Calculated properties

r2SCAN molecular dynamics run on initially bare Ge(100), with buckled dimers (p(2×2)), then modified (added O: 3.1 per nm²), recoil ejection of O from the surface, kick along the outward normal to the O atom, which has 2 O-Ge bonds to the surface and lies 0.13 Å below the highest atom, 1.28 nm² cell at 0 K, one trajectory after a recoil of 7.963 eV finished: surface-normal KE of O (t = 66.34 fs) = 0.66 eV, surface-normal KE of O (t = 86.48 fs) = 0.49 eV